| crystal | symmetry | system | method | remark | result |
|---|---|---|---|---|---|
| BiSbSeTe2 | C2/m | 2D sheet, number of layers: 1 | HSE06@PBE | - | calculated energy gap 1.2 eV |
| indium gallium aluminum arsenide (In3GaAl2As6) | Pm | - | PBE+D3 | doubtful: the gap is so narrow that the bands may be inverted | hole conductivity effective mass (directional harmonic mean) 0.068 m₀ |